First-principles data

Within r2SCAN+rVV10, ordered MgTe₀.₇₅Se₀.₂₅ (space group P-4m2) is found to have a bulk modulus of 41 GPa.
SnP (space group I4mm) was studied in linear response in r2SCAN, where its electron-phonon coupling λ in r2SCAN equals 0.37.
Within HSE06, 4H-AlN (space group P63mc) is found to have a calculated least direct gap of 5.59 eV, a density of 3.28 g/cm³ and an energy above competing phases of 14 meV/atom. Experiment gives AlN (4H, P63mc) a band gap of 5.9 eV (film, 298 K, approximate value, epitaxial layer on 4H-SiC, reflectance spectra). Experiment gives AlN (wurtzite, P63mc) a density of 3.3 g/cm³ (298 K).
a (100)-oriented RbPrZnS₃ surface (space group Pnma) was studied in r2SCAN+rVV10, where its surface energy equals 0.68 J/m².
CaSnBi₂ (space group I-42d) (temperature: 300, bands: hse06) was studied in Boltzmann transport with scattering in proportion to the density of states (r2SCAN's bands fitted to HSE06's, with spin-orbit coupling), where its Seebeck coefficient without doping at 300 K, with scattering in proportion to the density of states equals 60 μV/K.
Within r2SCAN, a (011)-oriented AgBi₃O₆ surface (space group P2₁/c) is found to have an ionization potential of 5.57 eV.
Within r2SCAN+rVV10, Cu₂ZnSnTe₂Se₂ (space group C2) is found to have a free path beyond which half of the heat is carried at 300 K by the Boltzmann equation in r2SCAN of 129.1 nm and a share of the heat-carrying phonons' scattering that is by four-phonon collisions at 300 K by the Boltzmann equation in r2SCAN of 14.6 %.
Within r2SCAN, the (110) surface of W2GeSi3 (space group P4mm) is found to have a work function of 4.29 eV.